DFT results

indium zinc oxide (amorphous, 1 In per 1 Zn), O atom (bonded to 1 In and 2 Zn; 3.85 Å from the defect) at an O vacancy with one H 3.6 Å away (charge -1; as H on metal; the missing O was bonded to 1 In and 3 Zn; the metals nearest to the vacant site are In at 2.0 Å, Zn at 2.1 Å, In at 2.4 Å, In at 2.6 Å and Zn at 3.1 Å) by r2SCAN (remark: not checked against measurements; a learned potential made the glass; it may ionize in a larger cell; metals trap two of the electrons, and in HSE06 such forms are almost never as stable as charge +1; without the cell's charged background, about 0.2 eV higher per unit of positive charge; with the core hole its sign may differ) → initial-state O 1s binding-energy shift (relative to its element's mean in the defect-free film) -0.41 eV, initial-state O 1s binding-energy shift (relative to the same atom without the defect) 0.07 eV
gallium zinc oxide (amorphous, 2 Ga per 1 Zn), O atom (bonded to 2 Ga and 1 Zn; 2.58 Å from the defect) at an O vacancy with one H 2.6 Å away (charge -1; as H on metal; the missing O was bonded to 3 Ga; the metals nearest to the vacant site are Ga at 1.4 Å, Ga at 1.6 Å, Ga at 2.2 Å, Ga at 3.4 Å and Zn at 3.4 Å) by r2SCAN (remark: not checked against measurements; a learned potential made the glass; metals trap two of the electrons; without the cell's charged background, about 0.2 eV higher per unit of positive charge; with the core hole its sign may differ) → initial-state O 1s binding-energy shift (relative to its element's mean in the defect-free film) -0.22 eV, initial-state O 1s binding-energy shift (relative to the same atom without the defect) -0.92 eV
indium zinc oxide (amorphous, 5 In per 1 Zn), O atom (bonded to 2 In and 2 Zn; 2.90 Å from the defect) at an O vacancy (charge +2; the missing O was bonded to 1 In and 2 Zn; nearest metals In at 2.2 Å, Zn at 2.3 Å, Zn at 2.5 Å, In at 3.2 Å and In at 3.7 Å) by r2SCAN (remark: not checked against measurements; a learned potential made the glass; without the cell's charged background, about 0.2 eV higher per unit of positive charge; with the core hole its sign may differ) → initial-state O 1s binding-energy shift (relative to its element's mean in the defect-free film) -0.06 eV, initial-state O 1s binding-energy shift (relative to the same atom without the defect) 0.20 eV
gallium zinc oxide (amorphous, 1 Ga per 1 Zn), O atom (bonded to 2 Ga and 1 Zn; 2.87 Å from the defect) at an O vacancy with one H 3.9 Å away (charge -1; as H on metal; the missing O was bonded to 3 Ga; the metals nearest to the vacant site are Ga at 1.3 Å, Ga at 1.5 Å, Zn at 1.8 Å, Zn at 3.2 Å and Zn at 3.3 Å) by r2SCAN (remark: not checked against measurements; a learned potential made the glass; metals trap two of the electrons; without the cell's charged background, about 0.2 eV higher per unit of positive charge; with the core hole its sign may differ) → initial-state O 1s binding-energy shift (relative to its element's mean in the defect-free film) -0.19 eV, initial-state O 1s binding-energy shift (relative to the same atom without the defect) -0.39 eV
amorphous mixed oxide of indium, gallium and zinc in the atomic proportions 1:1:2, O atom (bonded to 1 Ga and 2 Zn; 2.90 Å from the defect) at an O vacancy holding two H (charge 0; as two H on metals; the missing O was bonded to 1 Ga and 2 Zn; nearest metals Ga at 1.9 Å, Zn at 1.9 Å, Zn at 2.1 Å, Zn at 3.1 Å and Ga at 3.3 Å) by r2SCAN (remark: not checked against measurements; a learned potential made the glass; with the core hole its sign may differ) → initial-state O 1s binding-energy shift (relative to its element's mean in the defect-free film) -0.11 eV, initial-state O 1s binding-energy shift (relative to the same atom without the defect) 0.20 eV
indium gallium oxide (amorphous, 3 In per 1 Ga), O atom (bonded to 3 In; to 4 In without the defect; 2.37 Å from the defect) (the lower in shift of 2 such) at interstitial H (charge -1; as a hydroxyl; nearest metals In at 2.4 Å, In at 2.6 Å, In at 2.8 Å, In at 2.8 Å and In at 3.5 Å) by r2SCAN (remark: not checked against measurements; a learned potential made the glass; it may ionize in a larger cell; metals trap two of the electrons, and in HSE06 such forms are almost never as stable as charge +1; includes a lasting rearrangement of the glass; without the cell's charged background, about 0.2 eV higher per unit of positive charge; with the core hole its sign may differ) → initial-state O 1s binding-energy shift (relative to its element's mean in the defect-free film) -0.72 eV, initial-state O 1s binding-energy shift (relative to the same atom without the defect) -0.84 eV
amorphous mixed oxide of indium, gallium and zinc in the atomic proportions 2:3:1, O atom (bonded to 2 In and 1 Ga; 2.87 Å from the defect) at an O vacancy (charge +2; the missing O was bonded to 1 In, 2 Ga and 1 Zn; nearest metals Zn at 2.2 Å, Ga at 2.3 Å, Ga at 2.3 Å, In at 2.5 Å and Ga at 3.3 Å) by r2SCAN (remark: not checked against measurements; a learned potential made the glass; includes a lasting rearrangement of the glass; without the cell's charged background, about 0.2 eV higher per unit of positive charge; with the core hole its sign may differ) → initial-state O 1s binding-energy shift (relative to its element's mean in the defect-free film) -0.12 eV, initial-state O 1s binding-energy shift (relative to the same atom without the defect) 0.33 eV
amorphous mixed oxide of indium, gallium and zinc in the atomic proportions 1:2:1, O atom (bonded to 3 Ga; 2.48 Å from the defect) at an O vacancy holding one H (charge +1; as H on metal; the missing O was bonded to 1 In, 1 Ga and 1 Zn; nearest metals Ga at 1.8 Å, Zn at 2.3 Å, In at 2.6 Å, Ga at 3.2 Å and Zn at 3.3 Å) by r2SCAN (remark: not checked against measurements; a learned potential made the glass; without the cell's charged background, about 0.2 eV higher per unit of positive charge; with the core hole its sign may differ) → initial-state O 1s binding-energy shift (relative to its element's mean in the defect-free film) 0.76 eV, initial-state O 1s binding-energy shift (relative to the same atom without the defect) 0.07 eV